Computed values

At the r²SCAN level, Lu4Al3GaC4 in Cm shows a cell volume per atom of 15 Å³/atom.
At the PBEsol level, intermetallic TiV5 in Cmmm shows a cell volume per atom of 14 Å³/atom.
According to r²SCAN, Ba2SiSe2S2 in P2_1/m has a cell volume per atom of 29 Å³/atom.
According to MACE-MPA-0 (machine-learned potential), intermetallic FeCoNi4 in Pm has a cell volume per atom of 11 Å³/atom.
According to PET-OMat-S (machine-learned potential), InAu2Bi in Pmma has a cell volume per atom of 25 Å³/atom.
According to PET-OMAD-S (machine-learned potential), the barium silver antimonide BaAg4Sb2 in P4_2/mnm has a cell volume per atom of 23 Å³/atom.
At the PBEsol level, intermetallic SrNiCu2 in R-3m shows a cell volume per atom of 19 Å³/atom.
According to r²SCAN, intermetallic PtAg in Pmmn (remark: doubtful) has a cell volume per atom of 16 Å³/atom.
According to r²SCAN, intermetallic Ti6CuRhPt4 in I4/mmm has a cell volume per atom of 15 Å³/atom.
According to PBEsol, intermetallic Hf2CrIn in P4/mmm has a cell volume per atom of 19 Å³/atom.
According to EAM (force field), Fe3Pd4Co in I4/mmm has a cell volume per atom of 13 Å³/atom.
At the r²SCAN level, Ca2ZrSnPN3 in Pm shows a cell volume per atom of 16 Å³/atom.
At the PBEsol level, intermetallic Co3Ga2Al2 in R-3m shows a cell volume per atom of 13 Å³/atom.
According to vdW-DF3-opt2, intermetallic Ta6InSn in Pm-3 has a cell volume per atom of 18 Å³/atom.
According to PBEsol, CaMgLa4S6 in P2/m has a cell volume per atom of 23 Å³/atom.
At the PBEsol level, the gadolinium cobalt lead silicide GdCoPb2Si in Fmm2 shows a cell volume per atom of 22 Å³/atom.
According to LDA, Ti2Ir2SiGe in P-6m2 has a cell volume per atom of 14 Å³/atom.
At the HSE06 level, Ti5Mo3 in Pmm2 shows a cell volume per atom of 16 Å³/atom.
According to r²SCAN, ZrTiTe3 in P21/m has a cell volume per atom of 27 Å³/atom.
At the PET-MAD-S 1.6 (machine-learned potential) level, the lanthanum scandium phosphide LaScP2 in R-3m shows a cell volume per atom of 23 Å³/atom.
At the PBEsol level, the tantalum molybdenum silicide TaMo2Si6 in C2/m shows a cell volume per atom of 14 Å³/atom.
According to r²SCAN, Cu2CdGeSeTe3 in Cm has a cell volume per atom of 27 Å³/atom.
At the SG4 level, intermetallic Ta2MoZnGa in Pmc2_1 shows a cell volume per atom of 16 Å³/atom.
At the PBEsol level, the indium selenide In3Se in R-3m shows a cell volume per atom of 26 Å³/atom.